DFT results

| Formula | Space group | Functional | Result |
|---|---|---|---|
| C9H14N3O10S3Sm | P-1 | r²SCAN+rVV10 | number of 2p electrons per carbon atom in filled states 2.2; normalized first moment of the occupied C 2p projected density of states about the VBM -5.41 eV; number of 2p electrons per oxygen atom in filled states 4.8; normalized first moment of the occupied O 2p projected density of states about the VBM -3.63 eV; number of 3p electrons per sulfur atom in filled states 3.8; normalized first moment of the occupied S 3p projected density of states about the VBM -2.37 eV |
| HfMoTi$_{2}$ | Immm | r2SCAN | number of 5d electrons per hafnium atom in filled states 3.0; mean energy of the filled hafnium 5d states measured from the Fermi level -1.62 eV; number of 3d electrons per titanium atom in filled states 2.8; mean energy of the filled titanium 3d states measured from the Fermi level -1.24 eV; number of 4d electrons per molybdenum atom in filled states 5.6; mean energy of the filled molybdenum 4d states measured from the Fermi level -1.62 eV |